{"compound": "GaAs", "space_group": "F-43m", "system": "knocked-on arsenic atom, bonded to 4 Ga, 144-atom cell at 0 K, kicked along [1 0.08 0.09], 55° from pointing at a bonded neighbour, on a line that passes 1.5 Å from the Ga atom 4.5 Å ahead, one trajectory after a recoil of 14.3 eV", "method": "r2SCAN molecular dynamics", "potential energy over the perfect crystal's (at 676.28 fs) [eV]": 9.89}
{"compound": "transition structure for forming MoF5 and CH3F from MoF6 and CH3 by gas-phase abstraction", "system": "doublet path", "method": "ωB97X-D3(BJ)", "Mo-F distance (breaking bond) [Å]": 1.85, "Mo-F Mayer bond order (breaking bond)": 0.83, "C-F distance (forming bond) [Å]": 2.28, "C-F Mayer bond order (forming bond)": 0.10}
{"compound": "Ru", "space_group": "P63/mmc", "system": "isolated [2-1-10] wire in vacuum, 0.94 nm in diameter,, 14 atoms per repeat", "method": "PBEsol on rescaled r2SCAN geometries", "remark": "this method missed its lab check on elements' work functions", "work function [eV]": 4.74}
{"compound": "B-doped wurtzite AlN with B on 4.17% of cation sites", "system": "stress-free, one quasi-random Al46B2N48 cell, lowest unconstrained path found for polarization reversal in 48 formula units", "method": "r2SCAN+rVV10", "volume per cation site (at the transition state) [Å³]": 20.71, "c/a ratio (at the transition state)": 1.617, "theoretical band gap (at the transition state) [eV]": 4.45}
{"compound": "[In(C6H4O2)(OH)(H2O)3](aq)", "system": "octahedral, singlet, ligand bound by 2 phenolic O; ligand, in any protonation state: catecholate", "method": "B3LYP-D4/C-PCM with no outer waters", "O-H bond length of the most positive H [Å]": 0.972, "zero-point energy [kJ/mol]": 447.9, "coordination number of In": 6}
{"compound": "reaction Ir(EtCp)(chd)* → Ir(EtCp)* + chd* on Ir(211) precovered with 1.6 (EtCp) per nm²", "system": "1.82 nm² cell, chd: 1,3-cyclohexadiene", "method": "rev-vdW-DF2", "remark": "this method missed its lab check on clean surfaces' barriers; it binds differently on the clean surface; the clean surface's value is doubtful", "energy of the transition state less that on the clean surface, both relative to the gas [eV]": 1.91}
{"compound": "vapor-phase elimination of atomic H from CH3Cl to give CH2Cl", "method": "PBE0-D3(BJ)//ωB97X-D3(BJ)", "remark": "not checked against measurements", "bond dissociation energy at 0 K [eV]": 4.04}
{"compound": "the reaction CH2CHCH2* → CH2CHCH* + H* on Mo(110)", "method": "harmonic transition-state theory on rev-vdW-DF2", "remark": "this method missed its lab check on barriers", "log10 of the forward rate constant in s⁻¹ (200 °C)": 9.2, "log10 of the forward rate constant in s⁻¹ (300 °C)": 10.0, "log10 of the forward rate constant in s⁻¹ (400 °C)": 10.6, "log10 of the backward rate constant in s⁻¹ (300 °C, per site at unit coverages)": 6.0}
{"compound": "gas-phase dissociation AuCl(CNMe)⁺ → Au(CNMe) + Cl⁺", "system": "CNMe: methyl isocyanide", "method": "ωB97M-V//ωB97X-D3(BJ)", "remark": "not checked against measurements", "dissociation energy at 0 K [eV]": 8.52}
{"compound": "gas-phase dissociation SiMe2(nBu)⁻ → SiMe(nBu) + CH3⁻", "method": "ωB97M-V//ωB97X-D3(BJ)", "remark": "not checked against measurements", "dissociation energy at 0 K [eV]": 3.56}
{"compound": "beta-Si3N4", "space_group": "P63/m", "system": "Rh on Si's site, in its lowest form at each charge", "method": "HSE06", "remark": "not checked against measurements", "transition level above valence band (+1/0) [eV]": 1.11, "pressure coefficient of the transition level's height above the valence band (+1/0) [meV/GPa]": 3, "pressure coefficient of the transition level's depth below the conduction band (+1/0) [meV/GPa]": 11}
{"compound": "β-Ga2O3", "space_group": "C2/m", "system": "Nb at the Ga position (NbGa), in its lowest form at each charge", "method": "DD-r2SCAN", "remark": "not checked against measurements", "lowest principal value of the elastic dipole (positive if it expands the crystal) (charge +2, Fermi level at the valence band top) [eV]": 5.2, "middle principal value of the elastic dipole (positive if it expands the crystal) (charge +2, Fermi level at the valence band top) [eV]": 8.1, "highest principal value of the elastic dipole (positive if it expands the crystal) (charge +2, Fermi level at the valence band top) [eV]": 9.9}
{"compound": "cubic Laves phase Al2La", "space_group": "Fd-3m", "method": "r2SCAN+SOC", "remark": "not checked against measurements", "Fermi surface area summed over both spins [Å⁻²]": 18.4, "mean Fermi velocity [×10⁵ m/s]": 4.73, "density of states at the Fermi level [states/(eV atom)]": 0.613}
{"compound": "gaseous HfO", "system": "name: hafnium monoxide", "method": "ωB97M-V without VV10//ωB97X-D3(BJ)", "dipole moment [D]": 3.73}
{"compound": "amorphous organosilicate dielectric (SiCOH) averaging 0.33 methyl groups per silicon atom (simulated as Si30C10O55H30)", "system": "one Kr atom, at one cell's bottleneck, centred 1.23 Å from the nearest atom of the undisturbed glass, closest contact Kr to H 2.73 Å", "method": "rev-vdW-DF2 on r2SCAN+rVV10 geometries", "remark": "not checked against measurements; the glass is a bond-switching model", "barrier to permeation (highest point of the easiest path through the glass, relative to the free gas) [eV]": 0.72, "barrier to diffusion (highest point of the easiest path through the glass, relative to the lowest site) [eV]": 1.01}
{"compound": "the reaction (Cp)* → cyclo[CCHCHCHCH]* + H* on Al-terminated θ-CuAl2(001)", "method": "harmonic transition-state theory on rev-vdW-DF2", "remark": "this method missed its lab check on barriers; a much lower path may exist", "log10 of the forward rate constant in s⁻¹ (200 °C)": -0.6, "log10 of the forward rate constant in s⁻¹ (300 °C)": 1.6, "log10 of the forward rate constant in s⁻¹ (400 °C)": 3.1, "log10 of the backward rate constant in s⁻¹ (300 °C, per site at unit coverages)": 1.2}
{"compound": "Ga(SiH3)⁻ + SiH3 channel of dissociative attachment to Ga(SiH3)2 in the gas phase", "method": "PBE0-D3(BJ)//ωB97X-D3(BJ)", "remark": "not checked against measurements", "thermochemical threshold energy at 0 K [eV]": 0.82}
{"compound": "Al2O3", "space_group": "R-3c", "system": "corundum-type structure, in shear on (01-12) along [01-1-1], other stresses relaxed", "method": "r2SCAN", "remark": "on a k-mesh that may miss the band edges", "theoretical band gap (at 0% shear strain) [eV]": 7.19, "theoretical band gap (at 1.4% shear strain) [eV]": 7.11, "theoretical band gap (at 3.5% shear strain) [eV]": 6.97, "theoretical band gap (at 7% shear strain) [eV]": 6.69, "theoretical band gap (at 10.5% shear strain) [eV]": 6.37, "theoretical band gap (at 14% shear strain) [eV]": 6.00}
{"compound": "TaCp(CO)3 adsorbed on Al-terminated Al3Ta(110)", "method": "optB88-vdW//rev-vdW-DF2", "remark": "the same calculation in rev-vdW-DF2 missed its lab check", "formation energy (against Ta(s), CH4(g), H2O(g) and H2(g)) [eV]": 8.82}
{"compound": "gas-phase ion-pair formation e⁻ + ZnCl2(NMe3) → ZnCl(NMe3)⁺ + Cl⁻ + e⁻", "method": "r2SCAN-D4//ωB97X-D3(BJ)", "remark": "not checked against measurements", "thermochemical threshold energy at 0 K [eV]": 6.90}
{"compound": "gaseous TeMe", "system": "name: methyltellurium", "method": "ωB97M-V//ωB97X-D3(BJ)", "remark": "not checked against measurements", "vertical ionization energy [eV]": 8.36, "adiabatic ionization energy [eV]": 8.37, "vertical electron affinity [eV]": 1.60, "adiabatic electron affinity [eV]": 1.62, "anion vertical detachment energy [eV]": 1.65}
{"compound": "Cl on O's site in amorphous Ga-Zn oxide (Ga:Zn = 1:5)", "system": "charge -1, as a chloride ion, with two electrons trapped near it, with Cl bonded to Zn at 2.31 Å, Zn at 2.33 Å", "method": "r2SCAN", "remark": "a learned potential made the glass; the ion has left its site, so it's more like an interstitial near a neutral vacancy", "highest harmonic wavenumber of the defect's atoms, with the host held [cm-1]": 258, "Bader charge of that Cl [e]": -0.66}
{"compound": "S on the Al site at the coincidence interface between NiAl(110) and Ta-terminated TaN(0001) in the WC structure", "system": "one solute atom per 1.51 nm², matched at 13:20 surface cells, rotated by 16.1°, TaN strained by 1.5% and -0.6%", "method": "PBEsol", "remark": "the same calculation in r2SCAN missed its lab check; an idealized interface, with no sites tried inside the TaN; the conductor would break within itself first", "Rice-Wang change in the work of separation per solute atom (negative if embrittling) (solute on the NiAl fracture surface) [eV]": 0.28}
{"compound": "YAl3N4", "space_group": "Cm", "system": "Cl at the N position (ClN), an ordered alloy, on the 2a site with 4 Al neighbours at a mean 2.02 Å, in the growth that favours it most, with chemical potentials relative to the elements of -3.26 eV for Cl and -2.89 eV for N", "method": "r2SCAN with HSE06 band edges", "remark": "a lower state may be missing; the host itself is unstable; the chemical potentials are unsure; not converged with the cell's size; not checked against measurements", "formation energy with Fermi level at valence band top (charge +2) [eV]": -4.07, "formation energy with Fermi level in mid gap [eV]": -0.36}
{"compound": "aqueous conversion of [NiCl(OH)(H2O)4] (octahedral, triplet) to [NiCl(OH)(H2O)3] (square pyramidal, triplet)", "system": "balanced by liquid water", "method": "ωB97M-V/SMD//B3LYP-D4 with no outer waters", "remark": "not checked against measurements", "standard Gibbs energy change at 25 °C [kJ/mol]": 12.9}
{"compound": "cubic Y2O3", "space_group": "Ia-3", "system": "P on O's site", "method": "HSE06", "remark": "a further charge may be stable; not checked against measurements", "highest stable charge [e]": 5, "lowest stable charge [e]": -1}
{"compound": "InGaZnO4 (amorphous, low density, 4.75 g/cm³)", "system": "O atom (bonded to 2 In and 1 Zn; 3.59 Å from the defect) at an O vacancy holding one H (charge +1; as H on metal; the missing O was bonded to 2 Ga and 1 Zn; nearest metals Zn at 2.0 Å, Ga at 2.5 Å, Ga at 3.3 Å, In at 3.6 Å and In at 3.7 Å)", "method": "r2SCAN", "remark": "not checked against measurements; a learned potential made the glass; includes a lasting rearrangement of the glass; without the cell's charged background, about 0.2 eV higher per unit of positive charge; with the core hole its sign may differ", "initial-state O 1s binding-energy shift (relative to its element's mean in the defect-free film) [eV]": -0.53, "initial-state O 1s binding-energy shift (relative to the same atom without the defect) [eV]": -0.25}
{"compound": "AlHBr* → AlBr* + H* on Al/Sc-terminated Al3Sc(111)", "method": "r2SCAN+rVV10//rev-vdW-DF2", "remark": "this method puts whole depositions too far uphill", "reaction energy (each species adsorbed separately) [eV]": -0.28}
{"compound": "intermediate minimum on the reaction profile for Ta–O scission by the F⁻ anion in the water-solvated Ta2O5 model cluster TaO(OH)2-OTaO(OH)2", "system": "3 further explicit waters, etchant at 1 mol/L, a path on which the metal first binds the new group; at this point: with the bond whole and a new group other than water on the metal", "method": "ωB97M-V/SMD//B3LYP-D4", "Ta-O Wiberg bond order (bond to the leaving group)": 0.95, "intrinsic atomic orbital charge on the central Ta [e]": 2.01, "intrinsic atomic orbital charge on the leaving O [e]": -0.83, "Ta-F Wiberg bond order (new bond)": 0.59}
{"compound": "cubic SrTiO3", "space_group": "Pm-3m", "system": "C at the Ti position (CTi), in the growth that favours it most, with chemical potentials relative to the elements of 0 eV for C and -4.99 eV for Ti", "method": "r2SCAN with HSE06 band edges", "remark": "not checked against measurements", "formation energy with Fermi level at valence band top (charge +4) [eV]": -1.16, "formation energy with Fermi level at valence band top (charge +3) [eV]": 0.00, "formation energy with Fermi level at valence band top (charge +2) [eV]": 1.47, "formation energy with Fermi level at valence band top (charge 0) [eV]": 2.64, "formation energy with Fermi level in mid gap [eV]": 2.64}
{"compound": "wurtzite Al0.75Sc0.25N with substitutional Be (4.17% of cations) and substitutional O (4.17% of anions)", "system": "stress-free, one quasi-random Al34Sc12Be2N46O2 cell", "method": "HSE06 on r2SCAN+rVV10 geometries", "remark": "this method missed its lab check", "theoretical band gap (counting any defect levels) [eV]": 4.77}
{"compound": "c-Si", "system": "Bi-vacancy pair (BiSi–VSi), net spin 2 μB at charge +1 and 1 μB at charge 0", "method": "HSE06", "remark": "the spin is unsure; may be a broken-symmetry spin state; such values missed their lab check", "relaxation energy (charge +1, from the geometry of charge 0) [eV]": 0.07, "Huang Rhys factor (charge +1, from the geometry of charge 0)": 4.6, "effective phonon energy (charge +1, along the +1/0 configuration coordinate) [meV]": 16, "relaxation energy (charge 0, from the geometry of charge +1) [eV]": 0.09, "Huang Rhys factor (charge 0, from the geometry of charge +1)": 5.8, "effective phonon energy (charge 0, along the +1/0 configuration coordinate) [meV]": 16}